Calculated properties

PBEsol on HSE06 geometries run on α-Al2O3, substitutional Zr on the Al site paired with substitutional Si on the Al site (Zr_Al–Si_Al), charge +1, spin 1/2, about C1 symmetry, nucleus: O with 1 Si at 1.69 Å, 2 Al at 1.90 to 2.17 Å and 1 Zr at 2.09 Å, 2.09 Å from the atom with the most spin (remark: this charge is never the stable one) finished: isotropic ¹⁷O hyperfine coupling a = -21.5 MHz, axial ¹⁷O hyperfine coupling b (A∥ = a + 2b) = -5.83 MHz, quadrupole coupling eQVzz/h of ¹⁷O = -3.58 MHz, net spin on the atom (in its Voronoi cell) = 0.074 electrons